Calculated properties

- tetragonal CuAuSn (001) [#139], 13.0 Å thin film: GGA-PBE E_vac − EF 4.48 eV